First-principles data

According to r²SCAN, orthorhombic ordered Sc$_{0.75}$In$_{0.25}$N(001) (space group Pmmn, orthorhombic) (12.7 Å film) has an electron affinity of 4.29 eV. At the mBEEF level, Ag1 Cl6 Cs2 Ir1 (space group Fm-3m) (remark: doubtful: it includes the strain energy of another functional's geometry) shows an energy of formation of -1.28 eV per atom. At the r²SCAN level, monoclinic CuGeO$_{3}$ (space group C2/m, monoclinic) (remark: not the ground state) shows a largest spin moment on one atom of 0.695 μB. According to r²SCAN, Sc3Ni2In4 (space group P-6) has a lattice constant a of 7.558 Å and a lattice constant c of 3.490 Å. According to r²SCAN, rhombohedral Mg$_{2}$Au$_{4}$AgAl(11$\bar{2}$0) (space group R$\bar{3}$m, rhombohedral) (9.1 Å film) has a surface energy of 0.92 J/m². At the PET-OMat-S (machine-learned potential) level, CoNi3Cu2 (space group P3m1) shows a bulk modulus of 180 GPa. At the HSE level, a neutral vacant carbon site ($\mathrm{Va_{C}}$) in hexagonal Zr$_{4}$AlC$_{2}$Sb (space group P$\bar{6}$m2, hexagonal) (32-atom cell) shows a density of states within about 0.4 eV of the Fermi level of 0.374 states/eV per atom. According to r²SCAN, monoclinic BaCa$_{3}$Au$_{2}$O$_{4}$Cl$_{2}$ (space group Pm, monoclinic) has a bulk modulus of 57 GPa. According to HISS, a neutral vacant yttrium site ($\mathrm{Va_{Y}}$) (next to 2 Bi, 6 Mg and 6 Y) in orthorhombic Mg$_{5}$Y$_{6}$Bi (space group Immm, orthorhombic) (24-atom cell) has a density of states within about 0.4 eV of the Fermi level of 0.644 states/eV per atom. At the OFR2 level, Al3GaB8 (space group Fmmm) (remark: doubtful: it includes the strain energy of another functional's geometry) shows an energy of mixing from AlB2 and GaB2 in the P6/mmm structure of 13.76 meV/atom. At the r2SCAN+D3(BJ) level, a neutral vacant iridium site ($\mathrm{Va_{Ir}}$) (site 3 of 4) in monoclinic ZrTa$_{3}$Ir$_{4}$Si$_{4}$ (space group Pm, monoclinic) (24-atom cell) shows a density of states within about 0.4 eV of the Fermi level of 0.398 states/eV per atom. According to PET-OMat-S (machine-learned potential), strontium-site calcium ($\mathrm{Ca_{Sr}}$) in rhombohedral Sr$_{2}$Al$_{3}$Sn (space group R$\bar{3}$m, rhombohedral) (1 in 8) has a substitution energy of -0.03 eV.